Computed values

RPBE gives a (111)-oriented surface of Co₁₀GaB₃ (Fm3̄m) an adsorption energy of H by RPBE of -0.44 eV, an adsorption energy of Cl by RPBE of -1.49 eV and an adsorption energy of H less that of Cl by RPBE of 1.05 eV.
r2SCAN predicts that BiO(NO3) (Aem2) has a shear modulus of 17 GPa and a Young's modulus of 43 GPa.